DFT results

compound, space group, system, functional, remark, surface energy per unit area [J m⁻²], observed
PbMgSSe(11-20) surface, P-6m2, 9.9 Å thick film, DFT-r2SCAN, -, 0.44, -
Ni2YbP2(100) surface, I4/mmm, 9.6 Å thick film, r²SCAN+rVV10, -, 1.84, -
MgO, P63mc, "(11-20) surface, 6.5 Å film", SCAN, doubtful: it includes the strain energy of another functional's geometry, 1.55, MgO (Fm-3m): mean surface energy = 1.2 J/m² (approximate)
ZnIr2Sc3(101) surface, P4/mmm, 12.1 Å thick film, r²SCAN+D3(BJ)-ATM, -, 2.38, -
GaV4MgC2(11-20) surface, P-6m2, 5.8 Å thick film, DFT-HSE06, doubtful: it includes the strain energy of another functional's geometry, 2.59, -
CdSnZn2Te4, I-4, "(100) surface, 9.8 Å film", r²SCAN+rVV10, -, 0.38, -
PtAl4Ge, P4/mmm, "(101) surface, 13.8 Å film", DFT (LDA), doubtful: it includes the strain energy of another functional's geometry, 1.01, -
TaPd2Cu, P4/mmm, "(110) surface, 6.0 Å film", DFT-r2SCAN, -, 2.02, -
HCoOCl(11-20) surface, P63mc, 6.6 Å thick film, r²SCAN+rVV10, doubtful: it includes the strain energy of another functional's geometry, 0.50, -
SnIn2AgSr(100) surface, I4mm, 9.2 Å thick film, DFT-HSE06, doubtful: it includes the strain energy of another functional's geometry, 0.62, -
α-PbO2-type SnO2, Pbcn, "(110) surface, 3.7 Å film", rigid-ion Morse (force field), -, 1.88, -
ZnGdPO(11-20) surface, R-3m, 5.8 Å thick film, DFT-r2SCAN, -, 1.08, -
Co3Rh(0001) surface, P63/mmc, 8.1 Å thick film, HSE03, doubtful: it includes the strain energy of another functional's geometry, 1.10, -
Sc5GeSe5(100) surface, C2/m, 11.4 Å thick film, DFT-PBEsol, -, 1.35, -
Al4InP2As3(100) surface, Imm2, 8.0 Å thick film, DFT-r2SCAN, -, 0.83, -
Ag2BaBSe4(100) surface, I-42m, 10.2 Å thick film, DFT-HSE06, doubtful: it includes the strain energy of another functional's geometry, 0.36, -